First-principles data

Li3H2F (Cmc21) / r2SCAN / K 33 GPa / shear modulus μ 17 GPa / elastic modulus 43 GPa
CsKMg2F6 (Fm-3m) / r2SCAN / K 75 GPa / shear modulus μ 46 GPa / elastic modulus 116 GPa